Simulation summary

According to r2SCAN+rVV10 with HSE06 band edges, rhombohedral PdCoO₂(011̄5)/cubic CaTe(100) (remark: this method failed a lab check: a barrier's change between two metals on one substrate) has a Schottky barrier height for electrons of 1.61 eV and a Schottky barrier height for holes of 0.41 eV. At the r2SCAN with HSE06 band edges level, the YIr/InGaAs₂(110) interface (remark: this method failed its lab check) shows a Schottky barrier height for electrons of -0.32 eV and a Schottky barrier height for holes of 0.84 eV. According to r2SCAN with hybrid band edges, a Si channel with an amorphous Nd₂O₃ dielectric (remark: a learned potential made the glass; this method failed its lab check; 4f levels left out) has an electron barrier from Si into Nd₂O₃ of 1.434 eV and a hole barrier from Si into Nd₂O₃ of 2.401 eV. At the r2SCAN+rVV10 with HSE06 band edges level, cubic LaPd₃(111)/InSe(0001) (P6̄m2) (remark: this method failed a lab check: a barrier's change between two metals on one substrate) shows a Schottky barrier height for electrons of 0.32 eV and a Schottky barrier height for holes of 0.78 eV. Measurements on W on SiC find a Schottky barrier for electrons of 0.79 eV (n-type, CVD W) and a Schottky barrier for holes of 1.89 eV (p-type, CVD W). At the r2SCAN with HSE06 band edges level, the W/3C-SiC(110) interface (remark: this method failed its lab check) shows a Schottky barrier height for electrons of 0.12 eV and a Schottky barrier height for holes of 2.11 eV. At the HSE06 hybrid DFT level, H in an interstitial site at the interface between NiSi₀.₅Ge₀.₅(010) and the Si₀.₅Ge₀.₅(001) substrate (2D concentration of 1.62×10¹⁴ atoms per cm²) (remark: another sort of site lies lower; a nearly equal site gives another shift; an idealized interface; the same calculation in r2SCAN failed its lab check) shows an electron barrier height of 0.77 eV and a p-type Schottky barrier height of 0.15 eV. At the r2SCAN with HSE06 band edges level, Dy on InAlP2(001) (remark: this method failed a lab check: a barrier's change between two contacts on one III–V crystal; this method failed a lab check: a barrier's change between two nitrides or other such compounds on Si or Ge; 4f levels left out) shows a Schottky barrier height for electrons of 0.56 eV and a Schottky barrier height for holes of 1.67 eV. According to r2SCAN+rVV10 with HSE06 band edges, orthorhombic V₆Si₅(110)/palmierite-type Sr₃V₂O₈(011̄2) (remark: this method failed a lab check: a barrier's change between two metals on one substrate) has a Schottky barrier height for electrons of 0.78 eV and a Schottky barrier height for holes of 4.45 eV. At the r2SCAN with hybrid band edges level, a GaN channel with an amorphous La₀.₇P₀.₃O₁.₈ dielectric (remark: a learned potential made the glass; this method failed a lab check: barrier for electrons) shows an electron barrier from GaN into La₀.₇P₀.₃O₁.₈ of 2.625 eV. At the r2SCAN+rVV10 with HSE06 band edges level, the W(111)/1L-MoTe₂ contact (remark: this method failed a lab check: a barrier's change between two contacts, against spectra) shows a Schottky barrier height for electrons of 0.605 eV and a Schottky barrier height for holes of 0.771 eV. At the r2SCAN with HSE06 band edges level, VIr3 on ZnSe(110) (remark: this method failed its lab check) shows a Schottky barrier height for electrons of 0.61 eV and a Schottky barrier height for holes of 1.68 eV. According to r2SCAN with HSE06 band edges, α-FeSi2 on Si(001), with segregated Mg (remark: this method failed its lab check) has a Schottky barrier height for electrons of 0.58 eV and a Schottky barrier height for holes of 0.54 eV.